DFT results

| Crystal | Symmetry | Theory | Bandgap calculated with the HSE06 hybrid functional [eV] |
|---|---|---|---|
| monoclinic FeS2O6F2 | C2 | HSE06 | 4.14 |